DFT results

DFT-PBEsol run on In impurity at the coincidence-matched Cu(111)/Ta(110) (bcc) heterointerface, one solute atom per 0.78 nm², with Ta strained 3.1% and -2.7% to fit a 14:10 surface-cell match at 10.2° rotation (remark: the same calculation in r2SCAN missed its lab check; an idealized interface, with no sites tried inside the Ta; the conductor would break within itself first) finished: Rice-Wang change in the work of separation per solute atom (negative if embrittling) (solute on the Cu fracture surface) = -0.90 eV